Crystal, Space group, System, Theory, Result
ThAl4C4, I4/m, (130) surface, r2SCAN, ionization energy 4.24 eV
strontium thiocyanate, "C2/c, no. 15", -, r²SCAN+rVV10, G-modulus 17 GPa; Young's modulus of elasticity 43 GPa
Mn5Ga3Ge2, "Cmcm, no. 63", -, r2SCAN, cell volume per atom 15.3 Å³/atom
BaFeF4, "Cmc21, no. 36", -, "PBEsol+DMFT at 600 K, paramagnetic", "largest DMFT instantaneous on-site magnetic moment (z component) 3.93 μB; DMFT long-time local moment along one axis in the paramagnetic state, maximum over sites 3.92 μB; paramagnetic DFT+DMFT gap 5.4 eV"
KGeON, "Pca21, no. 29", -, HSE06, calculated minimum vertical gap between the valence and conduction bands 4.47 eV; calculated E_g^SOC 4.47 eV
copper chromate, "Cmcm, no. 63", -, G0W0@r²SCAN, smallest direct QP gap between same-spin bands from single-shot GW on r2SCAN 2.11 eV; CBM exchange splitting ΔE_ex (G₀W₀/r²SCAN) 0.00 eV; G0W0 quasiparticle band gap (r2SCAN starting point) 2.01 eV; valence band edge spin splitting (G0W0 on r2SCAN) 0.00 eV
AgBi5Nb4O18, Cm, -, HSE06, calculated minimum vertical gap between the valence and conduction bands 3.68 eV
half-Heusler ScNiBi, -, -, r²SCAN+rVV10, G-modulus 63 GPa; Young's modulus of elasticity 157 GPa